Simulation summary

formula & space group & system & method & remark & result \\
\hline
Pt$_3$Au & Pm$\bar{3}$m, cubic & - & PBE & - & density of states within about 0.2 eV of the Fermi level 1.097 states/eV per atom \\
ordered HfS$_{0.5}$SeTe$_{0.5}$ & Pm, monoclinic & nanosheet, layer count 3 & r2SCAN & doubtful & density of states within about 0.2 eV of the Fermi level 0.051 states/eV per atom \\
B19 TiPt & Pmma & - & WC & - & density of states within about 0.2 eV of the Fermi level 1.016 states/eV per atom; mean Fermi velocity 3.376 10⁵ m/s \\
Sr & Im-3m & - & r2SCAN & - & density of states within about 0.2 eV of the Fermi level 1.617 states/eV per atom; mean Fermi velocity 2.966 10⁵ m/s \\
Cu & - & film with its surfaces parallel to the (0001) planes, thickness ~13 Å, Ir replacing the outermost Cu atoms & PBEsol & - & density of states within about 0.2 eV of the Fermi level 0.761 states/eV per atom \\
PbSnSe2Te & R3m & sheet, 2 layers & rVV10 & - & density of states within about 0.2 eV of the Fermi level 0.439 states/eV per atom \\
LaPd$_2$Sb$_2$ & P4/nmm, tetragonal & (100) facet, thickness t = 7.0 Å & LDA & doubtful & density of states within about 0.2 eV of the Fermi level 0.543 states/eV per atom \\
Li$_4$Ag$_2$InBi & R3m, rhombohedral & (11$\bar{2}$0) facet, thickness t = 11.6 Å & PW91 & - & density of states within about 0.2 eV of the Fermi level 0.290 states/eV per atom \\
Ag$_2$Cd & Immm, orthorhombic & (001) facet, thickness t = 9.0 Å & PBE & - & density of states within about 0.2 eV of the Fermi level 0.280 states/eV per atom \\
NbSeTe & P63mc & sheet, 4 layers & LDA & - & density of states within about 0.2 eV of the Fermi level 1.024 states/eV per atom \\
MnBi & P6$_3$/mmc, hexagonal & (11$\bar{2}$0) facet, thickness t = 6.3 Å & PBEsol & - & density of states within about 0.2 eV of the Fermi level 0.523 states/eV per atom; spin polarisation near the Fermi level -12.06 %; largest spin moment on one atom 3.756 μB \\
CrRu$_2$Si & Fm$\bar{3}$m, cubic & (110) facet, thickness t = 8.3 Å & PBEsol & not the ground state & density of states within about 0.2 eV of the Fermi level 0.950 states/eV per atom; spin polarisation near the Fermi level 52.65 %; largest spin moment on one atom 2.054 μB \\
W$_2$TiVO$_8$ & Cmmm, orthorhombic & (010) facet, thickness t = 3.4 Å & PBE & doubtful & density of states within about 0.2 eV of the Fermi level 0.961 states/eV per atom \\
PdPtGeSi & Pmn2$_1$, orthorhombic & (100) facet, thickness t = 5.4 Å & PBE & - & density of states within about 0.2 eV of the Fermi level 0.451 states/eV per atom \\
ordered Ta$_{0.5}$Nb$_{0.5}$As$_{0.5}$P$_{0.5}$ & Imm2, orthorhombic & (010) facet, thickness t = 6.8 Å & PBE & - & density of states within about 0.2 eV of the Fermi level 0.592 states/eV per atom \\
MoPI & P63mc & sheet, 2 layers & PBE+D3(BJ) & - & density of states within about 0.2 eV of the Fermi level 0.492 states/eV per atom \\
InBi & - & film with its surfaces parallel to the (100) planes, thickness ~7 Å, Sb replacing the outermost Bi atoms & PBE & - & density of states within about 0.2 eV of the Fermi level 0.587 states/eV per atom \\
C54 TiGe2 & Fddd & (100) surface, 5.1 Å film & PBE & - & density of states within about 0.2 eV of the Fermi level 0.502 states/eV per atom \\
TaC & F$\bar{4}$3m, cubic & (110) facet, thickness t = 10.1 Å & PW91 & - & density of states within about 0.2 eV of the Fermi level 0.412 states/eV per atom \\
tetragonal WSi$_2$ & - & (110) facet, thickness t = 9.1 Å & PBE & - & density of states within about 0.2 eV of the Fermi level 0.509 states/eV per atom \\
ScHfSi & P6$_3$/mmc, hexagonal & - & PBEsol & - & density of states within about 0.2 eV of the Fermi level 0.968 states/eV per atom \\
ScNbC$_2$ & R$\bar{3}$m, rhombohedral & (11$\bar{2}$0) facet, thickness t = 7.9 Å & PBEsol & - & density of states within about 0.2 eV of the Fermi level 0.385 states/eV per atom \\
β1-NiZn & P4/mmm, tetragonal & (110) facet, thickness t = 7.5 Å & PBEsol & - & density of states within about 0.2 eV of the Fermi level 0.479 states/eV per atom \\
Mn$_2$Sb & P4/nmm, tetragonal & (100) facet, thickness t = 9.7 Å & LDA & not the ground state & density of states within about 0.2 eV of the Fermi level 1.094 states/eV per atom; spin polarisation near the Fermi level -23.16 %; largest spin moment on one atom 3.759 μB \\
HfTiCSi & Pmc2$_1$, orthorhombic & (010) facet, thickness t = 4.8 Å & r2SCAN & - & density of states within about 0.2 eV of the Fermi level 0.825 states/eV per atom \\
LiPd$_2$Sb & Fm$\bar{3}$m, cubic & (110) facet, thickness t = 9.0 Å & PBE & - & density of states within about 0.2 eV of the Fermi level 0.509 states/eV per atom \\
CdI2-type VTe$_2$ & - & nanosheet, 1 ML & vdW-DF-C09 & - & density of states within about 0.2 eV of the Fermi level 0.732 states/eV per atom; spin polarisation near the Fermi level 34.29 %; largest spin moment on one atom 1.081 μB \\
fcc Ag & - & (001) facet, thickness t = 8.1 Å & WC & - & density of states within about 0.2 eV of the Fermi level 0.287 states/eV per atom \\
VN & F$\bar{4}$3m, cubic & - & PBE & - & density of states within about 0.2 eV of the Fermi level 1.027 states/eV per atom; mean Fermi velocity 2.339 10⁵ m/s \\
HfPtSe$_3$Te & Pm, monoclinic & nanosheet, layer count 2 & PBEsol & doubtful & density of states within about 0.2 eV of the Fermi level 0.152 states/eV per atom \\
PtAl & - & film with its surfaces parallel to the (001) planes, thickness ~10 Å, Co replacing the outermost Al atoms & PBE & - & density of states within about 0.2 eV of the Fermi level 0.614 states/eV per atom; spin polarisation near the Fermi level -40.41 %; largest spin moment on one atom 1.968 μB \\
B2 NiAl & Pm-3m & (110) surface, 8.1 Å film & PBE & - & density of states within about 0.2 eV of the Fermi level 0.509 states/eV per atom \\